crystal & symmetry & method & E_f [eV atom⁻¹] \\
\hline
CsRbHOBr & No. 8 & r2SCAN & -1.66 \\
AgCuIn2Bi2 & No. 22 & vdW-DF-C09 & 0.09 \\